- Fr2AsOF5 (I4mm, No. 107): PET-MAD-S 1.6 (machine-learned potential) Voigt–Reuss–Hill shear modulus 6.42 GPa, E_VRH 17.65 GPa, elastic stiffness coefficient c11 49.23 GPa, elastic stiffness coefficient c12 14.43 GPa, elastic stiffness coefficient c13 13.80 GPa, elastic stiffness coefficient c33 31.34 GPa
- Na2ScCrO4 (P2/m, No. 10): DFT-r2SCAN average volume per atom 10.9 Å^3/atom
- InAl3As2P2 (P3m1, No. 156): DFT (LDA) average volume per atom 22.4 Å^3/atom
- Ge2SnSe2Te2 (C2/m, No. 12): rev-vdW-DF2 average of the 6 shortest interatomic distances from the Sn site 2.964 Å
- AuAl (P21/m, No. 11), +1% uniaxial strain along [001]: mBEEF electronic density of states near the Fermi level (within about 0.2 eV) 0.228 states/eV per atom
- ScY2Ga2N5 (Imm2, No. 44): DFT-r2SCAN lowest zone-centre optic mode frequency (negative when imaginary) 53.86 cm⁻¹
- LiAgC2 (P-6m2), +1.5% biaxial strain in the (0001) plane: DFT-PBEsol calculated direct band gap 2.100 eV
- Ti4MnSe8 (R-3m, No. 166): DFT-PBEsol average volume per atom 20.4 Å^3/atom
- RhSn2 (I4/mcm, No. 140), +1% biaxial strain in the (110) plane: optB86b-vdW calculated band-gap energy 0.00 eV [experiment: unstrained RhSn2 (C16, I4/mcm): band gap = 0 eV (a metal, no gap)]
- AlB2-type plutonium diboride, +3% uniaxial strain along [0001], other dimensions held: DFT-r2SCAN (remark: not the ground state) electronic density of states near the Fermi level (within about 0.2 eV) 1.041 states/eV per atom, Fermi velocity averaged over the Fermi surface 2.372 10⁵ m/s, spin polarization ratio near the Fermi energy 52.50 %, largest atomic spin magnetic moment 4.270 μB, E_strained − E_unstrained 10.21 meV/atom, uniaxial tensile stress (negative in compression) 8.806 GPa
- MnFe8Pt3Pd4 (P4mm, No. 99): DFT-r2SCAN aggregate shear-wave velocity V_S 2.603 km s⁻¹, Debye temperature (elastic) 362.2 K
- Ag8In3Au (R3m, No. 160): HSEsol average volume per atom 19.1 Å^3/atom
- delafossite ScCuO2 (R-3m), +4.5% biaxial strain in the (11-20) plane: rigid-ion Morse (force field) E_strained − E_unstrained 55.31 meV/atom, average in-plane stress (σ_xx + σ_yy)/2 (tensile > 0) 13.82 GPa
- Tl2PbBr4 (C2/m, No. 12), -3.6% uniaxial strain along [100]: mBEEF average volume per atom 37.8 Å^3/atom
- C4Br4S3 (P-1, No. 2): DFT (LDA) (remark: doubtful) effective mass of electrons 1.70 m0
- In4SbAs3Si4S4 (R3m, No. 160): DFT (LDA) (remark: doubtful: it includes the strain energy of another functional's geometry) heat of formation -0.11 eV per atom
- Sr6IrO (P-31m, No. 162), +0.8% uniaxial strain along [0001]: vdW-DF3-opt2 calculated band-gap energy 0.00 eV
- In2Rh (I4/mcm, No. 140): DFT-r2SCAN D_calc 9.107 g/cm^3, mean nearest-neighbour (NN) spacing 2.760 Å, lattice parameter along the a axis 6.414 Å, lattice constant c 5.896 Å, average of the 10 shortest interatomic distances from the Rh site 2.797 Å
- Cs4CdSc2Cl12 (R-3m, No. 166): DFT-r2SCAN (remark: doubtful) directional harmonic mean hole mass ⟨1/m_h*⟩⁻¹ 1.869 m0
- Mo3Pt3Co2 (Pmm2, No. 25), +3% shear strain between [001] and [100]: BLYP calculated band-gap energy 0.00 eV
- NaFeHfTe4 (Cm, No. 8): DFT-HSE06 net magnetic moment μ 0.15 μB per atom
- EuNiSn3 (I4mm, No. 107), +1.6% biaxial strain in the (001) plane: DFT-PBEsol (001) out-of-plane strain -1.506 %
- MgHfO3 (magnesium hafnate) (P4mm, No. 99): DFT-PBEsol lowest zone-centre optic mode frequency (negative when imaginary) 68.63 cm⁻¹, ε_∞ (isotropic average) 3.917, n_∞ (orientational average) 1.979, optical anisotropy Δn (n_e − n_o) -0.011
- Ba3SrRh2O8 (P-3m1, No. 164): DFT-HSE06 largest atomic spin magnetic moment 0.593 μB